reaction AlCl(SH)(g) + e⁻ → AlCl(g) + SH⁻(g) by B2GP-PLYP-D3(BJ)//ωB97X-D3(BJ) (remark: not checked against measurements) -> thermodynamic energy threshold E_thr at 0 K -0.16 eV
dissociation of adsorbed N(CH3)2 into CH3NCH2* and H* on Si-terminated TaSi2(10-12) by harmonic transition-state theory on RPBE//rev-vdW-DF2 -> log10 of the forward rate constant in s⁻¹ at 200 °C -1.0, log10 of the forward rate constant in s⁻¹ at 300 °C 1.6, log10 of the forward rate constant in s⁻¹ at 400 °C 3.5, log10 of the reverse rate constant in s⁻¹ at 300 °C, per site at unit coverages 3.6
SiI4 adsorbed on Si(100)-(2×1), with one H on each dimer atom, coverage 0.85 per nm², intact by r²SCAN+rVV10 -> shortest nonbonded I···H distance between adsorbate I and surface H 3.22 Å, largest change in I-Si bond length on adsorption 0.004 Å
amorphous oxide with a metal composition of In:Ga:Zn = 1:2:1, Zn atom (bonded to 4 O; 3.26 Å from the defect) at an O vacancy holding one H (charge +1; as H on metal; the missing O was bonded to 2 In and 1 Ga; nearest metals In at 2.0 Å, In at 2.1 Å, Ga at 3.0 Å, In at 3.3 Å and Zn at 3.3 Å) by r²SCAN (remark: not checked against measurements; a learned potential made the glass; without the cell's charged background, about 0.2 eV higher per unit of positive charge; with the core hole its sign may differ) -> Zn 1s binding energy shift in the initial-state approximation, relative to the Zn mean in the pristine film -0.21 eV, defect-induced initial-state shift in the Zn 1s binding energy of the same atom 0.00 eV
CoSi2(111) without adsorbates, its outer trilayer consisting of one Co plane between two Si planes, O atom (bonded to H and Si, and to Si of the surface) of intact adsorbed SiMe3(OH), adsorbate coverage of 0.91 per nm² by r²SCAN ΔSCF on r²SCAN+rVV10 geometries (remark: not checked against measurements) -> core-level O 1s binding-energy shift (relative to O bonded to H and Si in gaseous SiMe3(OH), after adding the adsorbate-free surface's work function) 0.42 eV, initial-state part of the O 1s shift (relative to O bonded to H and Si in gaseous SiMe3(OH), after adding the adsorbate-free surface's work function) 3.51 eV, final-state (screening) part of the O 1s shift (relative to O bonded to H and Si in gaseous SiMe3(OH), after adding the adsorbate-free surface's work function) -3.09 eV
Ta(N(CH3)2)4(NH2) adsorbed on N-terminated ε-TaN(10-11) by RPBE//rev-vdW-DF2 (remark: the same calculation in rev-vdW-DF2 missed its lab check; some starts fell apart, so it may be short-lived) -> reaction energy to form it from solid tantalum and gaseous CH4, NH3 and H2 8.16 eV
amorphous oxide with a metal composition of In:Ga:Zn = 1:1:2, In atom (neighbours O at 2.11, 2.12, 2.13, 2.15 and 2.19 Å; nearest metal Zn at 2.89 Å; 3.03 Å from the defect) at an O vacancy holding two H (charge +1; as two H on metals; the missing O was bonded to 1 Ga and 2 Zn; nearest metals Ga at 1.9 Å, Zn at 2.0 Å, Zn at 2.2 Å, Zn at 3.2 Å and Ga at 3.3 Å) by r²SCAN (remark: a learned potential made the glass; the structure isn't a minimum in HSE06; this method's Ga and In couplings were 30 to 70% too small in two measured radicals; the isotropic part lacks core polarization; this form is never the stable one in HSE06) -> Fermi contact term for ¹¹⁵In -31.7 MHz, ¹¹⁵In A-tensor principal value (smallest by absolute value) -30.3 MHz, ¹¹⁵In hyperfine coupling tensor principal component (intermediate in magnitude) -31.9 MHz, A_max(¹¹⁵In) (hyperfine principal value of largest magnitude) -32.9 MHz
atom of carbon in place of silicon at the coincidence boundary between Si-terminated (111) CoSi2 and N-terminated (0001) TaN of the WC structure type, 0.86 nm² of interface per solute atom, surface cell ratio 7:12, relative rotation 10.9°, residual TaN strain -2.2% / -2.2% by RPBE (remark: not checked against measurements; an idealized interface, with no sites tried inside the TaN; a lower structure may exist; the clean interface may be only metastable) -> energy of the solute at its most stable segregation site minus that on a substitutional site in bulk CoSi2 -1.00 eV
isolated Nb⁰–Bi⁰ atom pair, lowest electronic state found, relative to the separated-atom limit by scalar-relativistic PBE0 (remark: not checked against measurements; lacks spin-orbit coupling, which matters here) -> interaction energy at a separation of 1.1 Å 197.3 eV, interaction energy at a separation of 1.2 Å 132.6 eV, interaction energy at a separation of 1.3 Å 90.17 eV, interaction energy at a separation of 1.4 Å 61.21 eV, interaction energy at a separation of 1.5 Å 41.35 eV, interaction energy at a separation of 1.6 Å 27.15 eV
alpha-Al2O3 (R-3c, rhombohedral), Ir atom occupying an Al lattice site (IrAl), ground-state configuration in each charge state by HSE (remark: the supercell may bias an open shell's anisotropy; not checked against measurements) -> min eig(Pij), elastic dipole tensor, q = +2, EF − E_VBM = 0 (positive for expansion) 5.5 eV, middle of the three eigenvalues of the elastic dipole P, charge state q = +2, Fermi level pinned at the VBM, P > 0 for expansion 8.9 eV, largest elastic dipole eigenvalue at charge +2, Fermi energy at the valence-band maximum (positive if the lattice expands) 23.2 eV
intermediate of the gas-phase oxygen transfer Co(CO)3 + N2O → CoO(CO)3 + N2, doublet, with both the old and the new bonds by PW6B95-D3(BJ)//ωB97X-D3(BJ) (remark: not checked against measurements; spin-contaminated) -> H − H(separated reactants) at 298 K 50.0 kJ/mol
oxidative addition Mo(CO)5(g) + HI(g) → MoHI(CO)5(g) by ωB97X-D3(BJ) -> molar entropy of the transition structure for elementary step 2 of 2 on the singlet PES relative to the separated reactants (298 K, 1 bar) -146.1 J/(mol K), zero-point vibrational energy (ZPVE) of the transition state relative to the separated reactants for singlet step 2 of 2 2.2 kJ/mol